Calculated properties

trigonal MoZnInF$_{6}$ (space group P312), neutral fluorine vacancy defect (Vac$_\text{F}$), 27-atom host supercell; DD-RSH-CAM (remark: doubtful); calculated largest gap near E$_{F}$ 3.238 eV
cubic boron nitride, substitutional mercury impurity at the boron site (Hg$_\text{B}$), on 1 of 27 sublattice sites; SCAN+rVV10; calculated largest gap near E$_{F}$ 3.575 eV; calculated energy separation between the highest filled and lowest empty states 0.000 eV; vs experiment: undoped BN (zincblende, F-43m): band gap = 6.4 eV (300 K, indirect)
monoclinic lithium yttrium tungstate (LiYW$_{2}$O$_{8}$) (space group P2/c), neutral lithium vacancy defect (Vac$_\text{Li}$), 48-atom host supercell; HSE06 hybrid DFT; calculated largest gap near E$_{F}$ 4.237 eV; calculated energy separation between the highest filled and lowest empty states 0.000 eV; net magnetic moment of the simulation cell (spin only) 1 Bohr magnetons; highest spin moment of any atom 0.279 Bohr magnetons
BaSrSi (space group Pnma), neutral Sr-on-Ba antisite, 24-atom cell; HSEsol; calculated largest gap near E$_{F}$ 0.361 eV; calculated energy separation between the highest filled and lowest empty states 0.361 eV